adsorbed Mo monomer on fully Cl-capped Si(111) (one Cl per topmost Si) by r²SCAN+rVV10 → adatom–Si bond length (shortest) at the most stable site 2.38 angstrom, perpendicular height over the clean surface's highest atom, in the most favorable site -1.35 angstrom, unsigned Hirshfeld spin moment of the adatom in its ground-state adsorption site 0.00 μB